Formula	System	Functional	Remark	La incorporation energy from hexagonal La$_2$O$_3$ and HF with monoclinic HfO$_2$ and H$_2$O formed [eV per La]	Absolute value of the change in the vacuum potential jump on dopant incorporation [eV]
a free-standing (001) film of 6 cation layers cut from monoclinic (P21/c) HfO2	2×1 cell, bare, doped with 1 La for Hf and 1 F for O per 53 Å² cell, dopants in the middle layers	r²SCAN+rVV10	not checked against measurements	0.162	0.35